DFT results

formula  symmetry  case  method  remark  result
SrFe2P2  I4/mmm  -  GGA-PBE  -  density of electronic states g(E) within roughly 0.2 eV on either side of the Fermi level 0.526 states/eV per atom
ErNbS4  No. 119  -  GGA-PBEsol  -  density of electronic states g(E) within roughly 0.2 eV on either side of the Fermi level 3.426 states/eV per atom
MoReSe4  -  freestanding sheet, +1% biaxial strain in its plane  GGA-PBE  -  density of electronic states g(E) within roughly 0.2 eV on either side of the Fermi level 0.456 states/eV per atom
Nb4AsP3  No. 8  +1% biaxial strain in the (001) plane  GGA-PBE  doubtful  density of electronic states g(E) within roughly 0.2 eV on either side of the Fermi level 0.159 states/eV per atom
PdPt3GeSi3  No. 6  -  LAK  -  density of electronic states g(E) within roughly 0.2 eV on either side of the Fermi level 0.239 states/eV per atom
InGaSe3  No. 155  -  r²SCAN+D3(BJ)  doubtful  density of electronic states g(E) within roughly 0.2 eV on either side of the Fermi level 0.015 states/eV per atom
Be4TiV  F-43m  +2.4% biaxial strain in the (110) plane, other dimensions held  GGA-PBEsol  -  density of electronic states g(E) within roughly 0.2 eV on either side of the Fermi level 0.724 states/eV per atom; spin polarization near the Fermi level -47.52 %; largest local spin magnetic moment μ_spin 1.417 μB; mean biaxial stress (tension positive) 7.615 GPa
A15 Ta3Sn  -  -  vdW-DF-C09  -  density of electronic states g(E) within roughly 0.2 eV on either side of the Fermi level 1.143 states/eV per atom
AlB4N3P2  No. 8  -  GGA-PBEsol  -  density of electronic states g(E) within roughly 0.2 eV on either side of the Fermi level 0.149 states/eV per atom
PbTa4C4Sn  No. 156  -  LAK  -  density of electronic states g(E) within roughly 0.2 eV on either side of the Fermi level 0.175 states/eV per atom
B2 TiRu  No. 221  -  GGA-PBEsol  -  density of electronic states g(E) within roughly 0.2 eV on either side of the Fermi level 0.267 states/eV per atom; average vF 6.652 10⁵ m/s; Hill-averaged shear modulus GH 115.7 GPa; Young's modulus (Voigt–Reuss–Hill average) 298.1 GPa; elastic modulus C11 447.8 GPa; elastic modulus C12 127.7 GPa
PdNi3Ge4  No. 6  -1.5% uniaxial strain along [001]  GGA-PBE  -  density of electronic states g(E) within roughly 0.2 eV on either side of the Fermi level 0.317 states/eV per atom; elastic strain energy 1.155 meV per atom; uniaxial normal stress (compression negative) -1.713 GPa
NbMoSSe3  No. 156  +1% biaxial strain in the (0001) plane  PBE+SOC  -  density of electronic states g(E) within roughly 0.2 eV on either side of the Fermi level 0.460 states/eV per atom
NbW  No. 166  -  GGA-PBEsol  -  density of electronic states g(E) within roughly 0.2 eV on either side of the Fermi level 1.135 states/eV per atom; E − E(Cmmm) 482.2 meV per atom
Ni3Cu3Sn2  No. 6  -2% uniaxial strain along [001]  GGA-PBE  -  density of electronic states g(E) within roughly 0.2 eV on either side of the Fermi level 0.512 states/eV per atom; elastic strain energy 2.521 meV per atom; uniaxial normal stress (compression negative) -3.036 GPa
HfZrSiGe  No. 6  +1% biaxial strain in the (001) plane  r²SCAN  -  density of electronic states g(E) within roughly 0.2 eV on either side of the Fermi level 0.290 states/eV per atom; elastic strain energy 2.634 meV per atom; mean biaxial stress (tension positive) 2.448 GPa